Computed values

* Zr2MoAu (P4/mmm): DFT (PBEsol) elastic constant C13 121.6 GPa, elastic constant C33 190.7 GPa, elastic constant C44 36.50 GPa, Poisson's ratio (Hill average) 0.381, longitudinal speed of sound in a polycrystal 4.435 km/s, transverse speed of sound in a polycrystal 1.947 km/s
* BeHgS2 (I-42d): DFT (PBEsol) elastic constant C13 61.07 GPa, elastic constant C33 95.99 GPa, elastic constant C44 43.18 GPa, Poisson's ratio (Hill average) 0.307, longitudinal speed of sound in a polycrystal 4.507 km/s, transverse speed of sound in a polycrystal 2.379 km/s
* AgAuAl2O4 (P-6m2): DFT (PBEsol) elastic constant C13 89.81 GPa, elastic constant C33 502.9 GPa, elastic constant C44 26.35 GPa, Poisson's ratio (Hill average) 0.331
* Zr3VS8 (R-3m): rVV10 elastic constant C13 13.50 GPa, elastic constant C33 40.79 GPa, elastic constant C44 2.88 GPa, largest spin moment on one atom 1.009 μB, Poisson's ratio (Hill average) 0.311
* PtBi2Se (R-3m): DFT (PBEsol) elastic constant C13 81.67 GPa, elastic constant C33 121.1 GPa, elastic constant C44 40.59 GPa, Poisson's ratio (Hill average) 0.377, longitudinal speed of sound in a polycrystal 3.104 km/s, transverse speed of sound in a polycrystal 1.380 km/s
* In2Al3Sb5 (I-4m2): DFT (PBEsol) elastic constant C13 37.61 GPa, elastic constant C33 71.10 GPa, elastic constant C44 32.47 GPa, Poisson's ratio (Hill average) 0.280, Vickers hardness (empirical estimate) 3.828 GPa, longitudinal speed of sound in a polycrystal 4.120 km/s
* In4GaP5 (I-4m2): DFT (PBEsol) elastic constant C13 54.40 GPa, elastic constant C33 101.4 GPa, elastic constant C44 45.86 GPa, Poisson's ratio (Hill average) 0.285, Vickers hardness (empirical estimate) 5.281 GPa, longitudinal speed of sound in a polycrystal 4.986 km/s
* CoNiCu (P4mm): DFT (PBEsol) elastic constant C13 170.0 GPa, elastic constant C33 270.9 GPa, elastic constant C44 132.0 GPa, largest spin moment on one atom 1.684 μB, Poisson's ratio (Hill average) 0.313, longitudinal speed of sound in a polycrystal 5.921 km/s
* Cd4ZnS4Se (R3m): DFT (PBEsol) elastic constant C13 43.49 GPa, elastic constant C33 102.2 GPa, elastic constant C44 16.39 GPa, Poisson's ratio (Hill average) 0.360, longitudinal speed of sound in a polycrystal 4.203 km/s, transverse speed of sound in a polycrystal 1.968 km/s
* TlHF2 (I4/mcm): DFT (PBEsol) elastic constant C13 25.03 GPa, elastic constant C33 43.58 GPa, elastic constant C44 5.58 GPa, Poisson's ratio (Hill average) 0.382, longitudinal speed of sound in a polycrystal 2.524 km/s, transverse speed of sound in a polycrystal 1.103 km/s
* V3CrSe8 (R-3m): rVV10 elastic constant C13 13.06 GPa, elastic constant C33 54.33 GPa, elastic constant C44 6.83 GPa, largest spin moment on one atom 2.264 μB, Poisson's ratio (Hill average) 0.267
* YSc3In4N8 (R3m): DFT (PBEsol) elastic constant C13 97.62 GPa, elastic constant C33 366.9 GPa, elastic constant C44 106.2 GPa, Poisson's ratio (Hill average) 0.241
* Ti2Co3Pt3 (R-3m): DFT (PBEsol) elastic constant C13 119.7 GPa, elastic constant C33 444.6 GPa, elastic constant C44 113.0 GPa, highest zone-centre vibration of the computed cell 287.0 cm⁻¹, largest spin moment on one atom 1.078 μB, Poisson's ratio (Hill average) 0.271
* Bi6O8S (R-3): DFT (r2SCAN) elastic constant C13 3.08 GPa, elastic constant C33 47.84 GPa, elastic constant C44 15.51 GPa, Poisson's ratio (Hill average) 0.063
* In2Al3P5 (R3m): DFT (PBEsol) elastic constant C13 43.21 GPa, elastic constant C33 149.9 GPa, elastic constant C44 34.20 GPa, Poisson's ratio (Hill average) 0.284, Vickers hardness (empirical estimate) 5.925 GPa, longitudinal speed of sound in a polycrystal 6.133 km/s
* Mg2AgGaSe4 (I-42m): DFT (PBEsol) elastic constant C13 45.88 GPa, elastic constant C33 62.53 GPa, elastic constant C44 21.83 GPa, Poisson's ratio (Hill average) 0.361, longitudinal speed of sound in a polycrystal 4.085 km/s, transverse speed of sound in a polycrystal 1.904 km/s
* LaPdGaAl (R3m): DFT (PBEsol) elastic constant C13 50.52 GPa, elastic constant C33 110.3 GPa, elastic constant C44 44.05 GPa, Poisson's ratio (Hill average) 0.294, longitudinal speed of sound in a polycrystal 4.561 km/s, transverse speed of sound in a polycrystal 2.463 km/s
* Fe6Pt2PdNi (P4mm): DFT (PBEsol) elastic constant C13 171.3 GPa, elastic constant C33 273.6 GPa, elastic constant C44 111.6 GPa, largest spin moment on one atom 2.908 μB, Poisson's ratio (Hill average) 0.315
* Ti2Pd2GaBi (I-42d): DFT (PBEsol) elastic constant C13 102.7 GPa, elastic constant C33 169.0 GPa, elastic constant C44 56.23 GPa, Poisson's ratio (Hill average) 0.339, longitudinal speed of sound in a polycrystal 4.639 km/s, transverse speed of sound in a polycrystal 2.291 km/s
* Co2Ni7 (P-31m): DFT (PBEsol) elastic constant C13 125.7 GPa, elastic constant C33 451.8 GPa, elastic constant C44 103.1 GPa, largest spin moment on one atom 1.721 μB, Poisson's ratio (Hill average) 0.284, longitudinal speed of sound in a polycrystal 6.448 km/s
* Co4NiCu (P3m1): DFT (PBEsol) elastic constant C13 123.5 GPa, elastic constant C33 404.9 GPa, elastic constant C44 82.43 GPa, largest spin moment on one atom 1.669 μB, Poisson's ratio (Hill average) 0.310, longitudinal speed of sound in a polycrystal 6.140 km/s
* SrAu2P (I-4m2): DFT (r2SCAN) elastic constant C13 45.65 GPa, elastic constant C33 134.9 GPa, elastic constant C44 6.83 GPa, Poisson's ratio (Hill average) 0.380
* Mn2Fe3Al4 (P-3m1): DFT (PBEsol) elastic constant C13 58.20 GPa, elastic constant C33 383.8 GPa, elastic constant C44 56.48 GPa, largest spin moment on one atom 1.721 μB, Poisson's ratio (Hill average) 0.308, longitudinal speed of sound in a polycrystal 6.522 km/s
* W2Fe3P (P63/mmc): DFT (PBEsol) elastic constant C13 203.1 GPa, elastic constant C33 389.8 GPa, elastic constant C44 127.5 GPa, largest spin moment on one atom 0.733 μB, Poisson's ratio (Hill average) 0.332, longitudinal speed of sound in a polycrystal 5.728 km/s